DFT results

Formula & Symmetry & Case & Functional & Remark & Result \\
\hline
Li2TaNbO6 & R3 & As substituting for O (site 1 of 2), 1 in 24 & GGA-PBEsol & doubtful: it includes the strain energy of another functional's geometry & substitutional energy 6.93 eV \\
ordered Al$_{0.2}$Ga$_{0.8}$As$_{0.2}$Sb$_{0.8}$ & Cm, No. 8 & - & r²SCAN & - & effective mass of electrons 0.04 m_0 \\
B2 FeCo & - & (1 1 0) facet, 4.0 Å film & GGA-PBEsol & - & net magnetic moment μ 2.24 μ_B/atom \\
rhombohedral Sb$_{2}$Se$_{3}$ & R$\bar{3}$m, No. 166 & two-dimensional (2D) nanosheet, 1 layer & SevenNet-l3i5+D3(BJ) (machine-learned potential) & - & cleavage energy E$_{cl}$ 0.45 J/m^2 \\
YLaGa$_{2}$O$_{6}$ & R32, No. 155 & - & GGA-PBE & - & highest Gamma-point phonon wavenumber of the calculated cell 664.5 cm⁻¹ \\
ordered W$_{0.25}$Mo$_{0.75}$S$_{0.5}$Te$_{1.5}$ & P$\bar{6}$m2, No. 187 & S-site Cl ($\mathrm{Cl_{S}}$), 1 in 6 & GGA-PBE & doubtful: it includes the strain energy of another functional's geometry & substitutional energy 0.78 eV \\
half-Heusler CoTiSb & F$\bar{4}$3m, No. 216 & (1 1 0) facet, 10.4 Å film & GGA-PBEsol & doubtful: it includes the strain energy of another functional's geometry & surface energy γ 2.15 J/m^2 \\
Mg14SiGeN12 & I222 & - & GGA-PBE & - & average distance d$_{avg}$ from Ge to the 4 nearest atoms 1.862 angstrom \\
Ti$_{2}$Hf$_{2}$CN$_{3}$ & R$\bar{3}$m, No. 166 & neutral vacant N site ($\mathrm{Va_{N}}$) (next to 3 Hf and 3 Ti), 32-atom cell & optB88-vdW & - & DOS within ~0.4 eV of E$_{F}$ 0.307 states/eV per atom \\
InSc$_{5}$N$_{6}$ & C2/m, No. 12 & - & PET-OMAD-S+D3(BJ) (machine-learned potential) & - & volume 11.1 Å3/atom \\
Bi$_{2}$Te$_{2}$S & R3m, No. 160 & two-dimensional (2D) nanosheet, 1 layer & PBE+D3 & doubtful & conduction band minimum below the vacuum level 4.07 eV \\
NaO$_{3}$Cl & P2$_{1}$/m, No. 11 & (0 0 1) facet, 6.2 Å film & GGA-PBEsol & - & conduction band minimum below the vacuum level 1.38 eV \\
Pb$_{3}$SiGe$_{2}$C$_{6}$ & P31m, No. 157 & - & GGA-PBE & - & lattice parameter along the a axis 6.011 angstrom; c 5.773 angstrom \\
Ga$_{2}$InAs$_{3}$ & P3m1, No. 156 & (11$\bar{2}$0) facet, 8.3 Å film & vdW-DF-cx & - & IP 4.96 eV \\
MoTaSSe$_{3}$ & P3m1, No. 156 & S-site P ($\mathrm{P_{S}}$), 1 in 4 & SCAN & - & DOS within ~0.4 eV of E$_{F}$ 0.347 states/eV per atom \\
Pd$_{3}$Pt$_{2}$NiSi$_{3}$ & Amm2, No. 38 & - & GGA-PBEsol & - & volume 13.5 Å3/atom \\
ordered CdSe$_{0.5}$Te$_{0.5}$ & P4/nmm, No. 129 & (1 0 0) facet, 8.3 Å film & PET-OMat-S (machine-learned potential) & - & surface energy γ -0.04 J/m^2 \\
Ta2WCN2 & Amm2 & - & PET-MAD-S 1.6 (machine-learned potential) & - & volume 10.7 Å3/atom \\
ordered Sn$_{1.5}$GeSi$_{0.5}$N$_{4}$ & Imm2, No. 44 & Ge-site Bi ($\mathrm{Bi_{Ge}}$), 1 in 4 & r²SCAN & - & lattice parameter along the a axis 6.142 angstrom; lattice constant b 6.198 angstrom; c 8.695 angstrom; mean distance between the dopant and its 6 nearest neighbours 2.292 angstrom; relative change in volume per atom 4.593 % \\
AuRbI$_{3}$ & C2/m, No. 12 & (1 0 0) facet, 17.6 Å film & r²SCAN & - & conduction band minimum below the vacuum level 4.55 eV \\
Rb2ZnNiCl6 & P-3 & - & LDA & doubtful & theoretical largest gap near E$_{F}$ 1.852 eV \\
AlGaAu & R$\bar{3}$m, No. 166 & Au-site Cu ($\mathrm{Cu_{Au}}$), 1 in 8 & PET-MAD-S 1.6 (machine-learned potential) & - & substitutional energy 0.66 eV \\
Sb4SeTe5 & C2/m & sheet, 2 layers & r²SCAN & - & conduction band minimum below the vacuum level 4.33 eV \\
PtVSSe$_{3}$ & Pm, No. 6 & two-dimensional (2D) nanosheet, 2 layers & PBE+D3(BJ) & - & net magnetic moment μ 0.16 μ_B/atom \\
SnSi$_{5}$ & Imm2, No. 44 & (0 1 0) facet, 11.9 Å film, hydrogen-capped & GGA-PBEsol & - & IP 4.28 eV \\
hcp Pt & P6$_{3}$/mmc, No. 194 & (10$\bar{1}$0) facet, 12.0 Å film & GGA-PBE & - & mean NN distance 2.742 angstrom; distance between the top and bottom atomic planes of the slab 9.539 angstrom; shortest nearest-neighbor distance 2.734 angstrom \\
NbW & Cmmm & (010) surface, 15.9 Å film & GGA-PBE & - & surface energy γ 2.67 J/m^2 \\
ordered Ge$_{1.5}$Sn$_{0.5}$SiN$_{4}$ & P1, No. 1 & - & PET-MAD-S 1.6 (machine-learned potential) & - & bulk modulus K 216 GPa \\
Hf5C4N & R-3m & - & r²SCAN & - & DOS within ~0.4 eV of E$_{F}$ 0.136 states/eV per atom \\
Ti$_{5}$Ge$_{3}$ & P6$_{3}$/mcm, No. 193 & - & optB88-vdW & - & DOS within ~0.4 eV of E$_{F}$ 0.765 states/eV per atom \\
rock-salt LaS & - & (0 0 1) facet, 11.6 Å film & GGA-PBEsol & - & DOS within ~0.2 eV of E$_{F}$ 0.559 states/eV per atom \\
ScInO$_{3}$ & C2/m, No. 12 & (0 0 1) facet, 6.6 Å film & MACE-MPA-0 (machine-learned potential) & - & surface energy γ 0.73 J/m^2 \\